Simulation summary

| Crystal | Case | Method | Remark | Infrared intensity (per cell, field normal to the surface) [km/mol] |
|---|---|---|---|---|
| low-cristobalite SiO2(101) (single-silanol coverage: 4.9 nm⁻²) | band of the Si-O stretch of OH bonded to Hf and Si (one mode per cell) at the reacting site after the step O-HfBr3* + H2O → O-HfBr2(OH)* + HBr (earlier: HfBr4 binds at O-H and loses Br as HBr), lateral cell size 1.6 nm² | PBEsol | not checked against measurements; the product may have lower forms | 39 |